Si(111) with one chemisorbed chlorine atom on every atop site, recoil ejection of SiCl from the surface, T = 0 K, supercell area 1.15 nm², outward normal recoil of the whole SiCl species, with its Si atom 2.06 Å deeper than the topmost atom and 3 Si–Si bonds to the surface
functional: r2SCAN+rVV10 on r2SCAN geometries
remark: the same calculation in r2SCAN missed its lab check on differences between elements' cohesive energies
energy cost of removing a neutral SiCl group with both fragment and surface held rigid: 6.44 eV